First-principles data

## reaction WCp2* → W(cyclo[CCHCHCHCH])(Cp)* + H* on W(110)
r²SCAN+rVV10//rev-vdW-DF2 results
remark: this method puts whole depositions too far uphill
reaction energy with each species adsorbed separately: -0.80 eV

## β-Si3N4(0001) surface with 6.0 NH2 and 6.0 NH groups per nm², intact adsorbed HfF4, θ = 0.67 nm⁻²
r²SCAN on r²SCAN+rVV10 geometries results
adsorbate-induced VL shift vs. the surface before adsorption: 1.08 eV

## one Ca atom on free-standing pristine monolayer 1H-MoTe2
rev-vdW-DF2 on r²SCAN+rVV10 geometries results
remark: not checked against measurements; assumes that the spin changes freely
energy barrier for passing through the monolayer from the landing site: 2.00 eV

## OH-terminated α-cristobalite SiO2(101) (4.9 single silanols/nm²), etch step (*O)2Si(OH)2 + H2O(g) + H2O(g) → (*O)Si(OH)3 + *OH + H2O(g) (H2O breaking the Si-O back bond, with a second H2O as the proton's relay; once the site has reacted with 1 H2O), surface area of 1.63 nm² per cell
r²SCAN+rVV10 results
new silicon–oxygen bond length in the product: 1.62 Å
new oxygen–hydrogen bond length in the product: 0.96 Å

## gaseous RuCl(OH), name: chloro(hydroxo)ruthenium
ωB97X-D3(BJ) results
zero-point energy: 0.352 eV

## the gas-phase dissociative electron attachment e⁻ + ScCl3(AsH3) → ScCl2(AsH3) + Cl⁻
B2GP-PLYP-D3(BJ)//ωB97X-D3(BJ) results
remark: not checked against measurements
minimum energy thermochemically required for the reaction at 0 K: 1.91 eV

## β-Ga2O3 twin boundary with twin plane (111)
HSE06 results
remark: not checked against measurements
work of separation (W_sep): 2.05 J m⁻²

## gas-phase dissociative ionization e⁻ + RuMe4 → RuMe3⁺ + CH3 + 2 e⁻
PBE0-D3(BJ)//ωB97X-D3(BJ) results
remark: not checked against measurements
minimum energy thermochemically required for the reaction at 0 K: 9.85 eV

## one Sb atom on defect-free freestanding single-layer 1T-HfSe2
rev-vdW-DF2 on r²SCAN+rVV10 geometries results
remark: not checked against measurements; may not be converged
energy barrier for passing through the monolayer from the landing site: 2.36 eV

## amorphous indium-gallium oxide (3:1 In:Ga), In atom (bonded to 6 O; 3.50 Å from the defect) (the lower in shift of 2 such) at an O vacancy holding two H (charge +2; as one H on metal and a hydroxyl; the missing O was bonded to 1 In and 2 Ga; nearest metals Ga at 1.7 Å, Ga at 2.2 Å, In at 2.4 Å, In at 3.2 Å and Ga at 3.4 Å)
r²SCAN results
remark: not checked against measurements; a learned potential made the glass; includes a lasting rearrangement of the glass; without the cell's charged background, about 0.2 eV higher per unit of positive charge; with the core hole its sign may differ
initial-state In 1s binding energy relative to the average for indium in the defect-free film: 0.06 eV
initial-state In 1s core-level binding energy shift relative to the same atom in the defect-free structure: 0.00 eV

## a-InGaZnO4 at a low density of 5.24 g/cm³, O atom (bonded to 1 In, 1 Ga and 1 Zn at 1.80 to 2.17 Å) (the higher in coupling of 2 such), melt-quench model no. 6, without defects
r²SCAN with semicore states results
remark: such values missed their lab check; a learned potential made the glass
electric quadrupole coupling constant C_Q of the O-17 nucleus: 5.41 MHz

## gaseous TaCl3, name: tantalum trichloride
PBE0-D3(BJ)//ωB97X-D3(BJ) results
remark: not checked against measurements; a ground state's spin is unsure
first vertical ionization energy: 7.65 eV
adiabatic ionisation energy: 7.52 eV
vertical EA: 1.10 eV
adiabatic electron affinity (EA_a): 1.42 eV
vertical detachment energy of the anion: 1.82 eV

## gas-phase dissociation AcOMe⁺ → CH3OC(O)CH2 + H⁺, parent molecule: methyl acetate
ωB97M-V//ωB97X-D3(BJ) results
remark: not checked against measurements
dissociation energy at 0 K: 7.58 eV

## wurtzite zinc(II) oxide (P6_3mc, #186), oxygen monovacancy (V_O), direction-averaged, defect charge +2, carrier-phonon scattering not included
HSE06 (partly with r²SCAN force constants) + T-matrix and Boltzmann transport results
remark: the same calculation in r2SCAN missed its lab check on dopants that give free carriers; the defect's scattering is probably a little low; a lower structure may have been missed; this charge state may not be the stable one
concentration of defects at which the phonon thermal conductivity at 300 K falls by 10%: 9e+18 cm⁻³
concentration of defects at which the phonon thermal conductivity at 300 K falls by 50%: 1.5e+20 cm⁻³

## gaseous In(tBu)2, name: bis(tert-butyl)indium
ωB97X-D3(BJ) results
Hirshfeld charge of the indium atom: 0.31 e
Hirshfeld charge on each tert-butyl ligand: -0.16 e
integrated spin density on the In atom (Hirshfeld partitioning): 0.63
Hirshfeld spin population on each tert-butyl ligand: 0.19

## CF2CO* dissociation into CF2* and CO* on Ir(211)
harmonic transition-state theory on r²SCAN+rVV10//rev-vdW-DF2 results
remark: the same calculation in rev-vdW-DF2 missed its lab check on barriers
log10 of the forward rate constant in s⁻¹ at 200 °C: 11.3
log10 of the forward rate constant in s⁻¹ at 300 °C: 11.9
log10 of the forward rate constant in s⁻¹ at 400 °C: 12.4
log10 of the reverse reaction rate per site in s⁻¹ at unit coverages and 300 °C: -5.0
base-10 logarithm of the reactive sticking coefficient at 300 °C: 0.0

## Ge (Fd-3m), coherent twin boundary on (111), under 2% compressive biaxial strain in the plane, repeated every 36 Å
HSE06 on r²SCAN geometries results
remark: not checked against measurements; a shift away from the gap comes only from the repetition
calculated BGN: -0.031 eV
valence band edge shift with respect to the perfect crystal: 0.020 eV
conduction band offset relative to the perfect crystal (positive upward): 0.051 eV

## SiFCH3 on Ru(0001)
r²SCAN+rVV10//rev-vdW-DF2 results
remark: the same calculation in rev-vdW-DF2 missed its lab check
formation energy with CH4(g), SiH4(g), HF(g) and H2(g) as reference species: -2.67 eV

## mirror-symmetric WS2/MoS2/WS2 trilayer in the AbA/BcB/AbA configuration, stacking sequence read from the bottom up, capital letters denote anions, lattice-matched by strain
HSE06 on r²SCAN+rVV10 geometries results
remark: not checked against measurements
E_v(Γ) vs. top-surface vacuum level: -5.691 eV
contribution of layer 1 from the bottom to the valence band maximum: 25 %
contribution of layer 2 from the bottom to the valence band maximum: 50 %
contribution of layer 3 from the bottom to the valence band maximum: 25 %
K-valley conduction band edge E_c relative to the vacuum level on the upper side: -4.162 eV
CBM weight on layer 1 from the bottom: 0.00 %

## cleavage of the Ge-H bond in GeH(GeH3)2-H (Ge cluster model) by aqueous OH⁻, direct mechanism with no adduct intermediate, 4 additional explicit waters, etchant concentration 1 mol/L
PBE0-D3(BJ)/SMD//B3LYP-D4 results
remark: this method missed its lab check
relative Gibbs energy of the pre-reactive complex (25 °C, separated reactants as zero): 28.4 kJ mol⁻¹
intermediate free energy referenced to the free reactants (bond broken, entering group bonded to the centre, 25 °C): 110.2 kJ mol⁻¹
ΔG of TS2 vs. separated reactants (H transfer, 25 °C): 113.2 kJ mol⁻¹
Gibbs free energy of the product complex relative to the separated reactants at 25 °C: 24.2 kJ mol⁻¹

## A-type lanthana, Rh_La
r²SCAN results
remark: the spin is unsure
m_loc(Rh), q = 0, PAW-sphere projection: 1.48 μB
m_loc(Rh), q = -1, PAW-sphere projection: 0.82 μB

## surface reaction SiCl3I* → SiCl3* + I* on the Ni-terminated δ-Ni2Si(100) surface (axes b < a < c)
rev-vdW-DF2 results
remark: not checked against measurements
reaction energy with each species adsorbed separately: -1.64 eV

## gaseous GaMe(NH2)2, name: diamido(methyl)gallium
ωB97M-V//ωB97X-D3(BJ) results
energy change of the cation on relaxation from the neutral geometry: -0.32 eV

## gaseous Al(NCO)2, name: bis(isocyanato)aluminium
PBE0-D3(BJ)//ωB97X-D3(BJ) results
remark: not checked against measurements
first vertical ionization energy: 8.75 eV
adiabatic ionisation energy: 7.70 eV
vertical EA: 1.74 eV
adiabatic electron affinity (EA_a): 2.26 eV
vertical detachment energy of the anion: 2.83 eV

## a-InGaZnO (In:Ga:Zn = 2:1:2), Zn atom (bonded to 3 O; 2.88 Å from the defect) at an O vacancy (charge 0; the missing O was bonded to 1 In, 1 Ga and 1 Zn; nearest metals Zn at 1.7 Å, In at 1.8 Å, Ga at 2.4 Å, Zn at 2.9 Å and In at 3.2 Å)
HSE06 on r²SCAN geometries results
remark: such values missed their lab check; a learned potential made the glass
⁶⁷Zn quadrupolar coupling constant C_Q: 49.6 MHz

## amorphous Al2O3 with 7.2 OH per nm², carrying the product of MoF6 → MoF5* + F* (with one of the surface's O pulled off it and onto the Mo in the product's settled form, so that the unit has no bond to the surface), reaction MoOF5* + H2 → MoHF5(OH)*, 1.11 nm² cell
r²SCAN+rVV10 results
remark: one patch of a glass that a learned potential made; the precursor's own reaction is doubtful; the slab has a lower form
interatomic distance across the newly formed H–O bond in the relaxed product: 0.96 Å
interatomic distance across the newly formed Mo–H bond in the relaxed product: 1.65 Å

## gaseous TaH2Cl3, name: trichlorodihydridotantalum
ωB97X-D3(BJ) results
maximum Cl–Ta–H valence angle: 119 °
θ_H-Ta-H: 122 °

## the gas-phase oxidative addition Pt(CH3)2(CO)2 + SiH4 → PtH(SiH3)(CH3)2(CO)2
CCSD(T)//ωB97X-D3(BJ) results
remark: the same calculation in ωB97M-V missed its lab check on transition metals' reaction enthalpies
reaction enthalpy ΔH_r (298 K): 21.8 kJ mol⁻¹

## wurtzite indium(III) nitride, As_In, charge state +2
PBEsol results
remark: the host's gap nearly or wholly closes in this functional
spring constant for stretching between arsenic and the closest nitrogen atom: 9.9 eV/Å²
k_stretch(As–N) for the 2nd–4th closest N atoms to As: 9.2 eV/Å²

## CH3NC(CH3)NCH2 on the mixed cobalt/silicon-terminated CoSi (100) surface
detailed balance with unit sticking on optB88-vdW//rev-vdW-DF2 results
remark: the same calculation in rev-vdW-DF2 missed its lab check on binding energies
log10 k_des(200 °C) in s⁻¹: -13.1
log10 k_des(300 °C) in s⁻¹: -7.4
log10 k_des(400 °C) in s⁻¹: -3.5

## RP Sr5Ti4O13, (001) film at 0% biaxial strain, space group Ccc2, the ideal Ruddlesden-Popper cell's axes a ≤ b
PBEsol results
remark: the same calculation in r2SCAN+rVV10 missed its lab check; functionals disagree on whether it's polar; the cell is polar, so this may be a frozen ferroelectric's response; r2SCAN+rVV10 missed a lab check of how strain shifts anatase's soft mode
soft phonon frequency for polarization along a: 22 cm-1
frequency of the b-polarised soft phonon: 22 cm-1
soft-mode frequency (E ∥ c): 169 cm-1
soft-mode share of the a-axis lattice permittivity: 0.74
soft-mode share of the b-axis lattice permittivity: 0.74
proportion of the ionic dielectric response along c arising from the soft phonon: 0.19

## Cl-terminated Si(110), reaction PH3(g) + Cl* → PH2* + HCl(g) (exchange with a surface group; the two bonds swap partners) at a surface Si atom, A = 1.25 nm² per surface cell
transition-state theory on rev-vdW-DF2//r²SCAN+rVV10 results
remark: not checked against measurements; includes the strain of a crowded layer
lg(r/s⁻¹) per free surface site, gas → TS, 1 Torr, 400 °C: -21.0
lg(r/s⁻¹) per free surface site, gas → TS, 1 Torr, 600 °C: -15.8
lg(r/s⁻¹) per free surface site, gas → TS, 1 Torr, 800 °C: -12.5
lg(r/s⁻¹) per free surface site, gas → TS, 1 Torr, 1000 °C: -10.2